Simulation summary

Calculations on a surface Ti atom (bonded to 6 O; 1.5 Å below the adsorbate-free surface's top heavy atom; one of 2 alike) beside intact adsorbed HfBr4 on hydroxylated anatase TiO2(001), with 4.7 terminal OH per nm² (coverage 0.78 per nm²) with HSE06 ΔSCF on r²SCAN+rVV10 geometries (remark: its lab check passed, but had no case like this; the real surface's full reconstruction is left out; less sure, as electrons probably drifted into a level that the hole pulls down; less sure for a transition metal in a compound) yield a Ti 2p3/2 chemical shift referenced to the substrate's own Ti 2p3/2 line of -0.40 eV.